Calculated properties

Compound & Space group & Method & Highest infrared-active longitudinal optical mode frequency [cm⁻¹] \\
\hline
KNa$_{2}$GaO$_{3}$ & Pnma & DFT (r2SCAN) & 761 \\